DD-PBE0 on HSE06 geometries gives the (Ca<sub>Ga</sub>–In<sub>Ga</sub>) defect complex in wurtzite gallium mononitride (charge 0, spin 1/2, about C1 symmetry, nucleus: Ca with 4 N at 2.20 to 2.26 Å, part of the defect, 2.26 Å from the atom with the most spin) an eQV_zz/h for ⁴³Ca of -3.57 MHz and a Voronoi atomic spin population ρ of 0.040 electrons.